Simulation summary

Ba1 Bi1 Cd1 Na1 in F$\bar{4}$3m, No. 216 by r2SCAN+rVV10 → bulk elastic modulus 26 GPa
Ba3 Mg1 S3 Te2 in P$\bar{6}$2m, No. 189 by r2SCAN+rVV10 → bulk elastic modulus 30 GPa
FeF4 in C2/c by r2SCAN+U → bulk elastic modulus 23 GPa
Ba2 Ge1 in Fm$\bar{3}$m, No. 225 by r2SCAN → bulk elastic modulus 22 GPa
Rh2 Sc1 Te2 Tm1 in I$\bar{4}$2d, No. 122 by r2SCAN+rVV10 → bulk elastic modulus 121 GPa
Ag3 Ga1 Zn2 in P$\bar{3}$m1, No. 164 by r2SCAN → bulk elastic modulus 100 GPa
Al1 K1 Sb2 Sn1 in P3m1, No. 156 by r2SCAN+rVV10 → bulk elastic modulus 32 GPa
Li7 Nb8 O24 in P1, No. 1 by r2SCAN → bulk elastic modulus 109 GPa
ScV5C6 in C2/m by r2SCAN → bulk elastic modulus 286 GPa
Ag1 B4 Ba4 Li2 Na1 S12 in P2$_1$, No. 4 by r2SCAN → bulk elastic modulus 31 GPa
Ga2 O5 Zn2 in Cm, No. 8 by r2SCAN → bulk elastic modulus 77 GPa
Sc2SnTe3Se in R3m by r2SCAN → bulk elastic modulus 24 GPa
Tb7HfS12 in Pnnm by r2SCAN+rVV10 → bulk elastic modulus 88 GPa
Ag1 As2 Ca1 H2 In1 Sr1 in Pmna, No. 53 by r2SCAN → bulk elastic modulus 46 GPa
Mg1 Ni1 O7 P2 in P2$_1$, No. 4 by r2SCAN+U → bulk elastic modulus 68 GPa
SrHf15O31 in P1 by r2SCAN → bulk elastic modulus 199 GPa